DFT results

Calculations on the reaction O-[C3H7Cl2Si]* + HfCl4 → O-HfCl3* + [C3H7Cl2Si]Cl* at a full inhibitor layer of trichloro(propyl)silane (bound by Si(nPr)Cl3 + H* → SiC3H7Cl2* + HCl; 2.5 per nm²), less one molecule per cell, on a-HfO2 with an OH site density of 6.7 sites/nm² (1.19 nm² supercell) with ωB97M-V//r2SCAN+rVV10 (remark: not checked against measurements; an unconfirmed saddle; one patch of a glass that a learned potential made) yield an apparent barrier (transition state vs. separated reactants) of -0.62 eV and an energy barrier with respect to the adsorbed state of 1.54 eV.